rSCAN run on AlGa₂P₃ in Cmc2₁, orthorhombic, (100) surface, 11.6 Å film finished: electron affinity = 3.88 eV
r2SCAN+rVV10 run on MgPbO₂ in P4mm, tetragonal, sheet, 2 layers (remark: doubtful) finished: electron affinity = 2.05 eV
r2SCAN run on NaAgO in F-43m, (110) surface, 10.1 Å film finished: electron affinity = 3.45 eV
r2SCAN run on zinc-blende GaN in F-43m, (110) surface, 8.0 Å film finished: electron affinity = 4.22 eV [experimental value: GaN (P63mc): electron affinity 4.1 eV]
HSE06 run on In₃As₂Sb in P3m1, trigonal, (11-20) surface, 6.6 Å film finished: electron affinity = 4.33 eV
rev-vdW-DF2 run on zinc-blende GaSb in F-43m, (110) surface, 4.4 Å film finished: electron affinity = 4.07 eV [experimental value: electron affinity 4.06 eV (single crystal, (110) face, photoelectric threshold minus gap)]
PBE+D3(BJ) run on W₃S₅Te in Cm, monoclinic, sheet, 2 layers (remark: doubtful) finished: electron affinity = 3.30 eV
optB88-vdW run on SnSi₃ in Fmm2, orthorhombic, (010) surface, 4.8 Å film, hydrogen-capped finished: electron affinity = 3.86 eV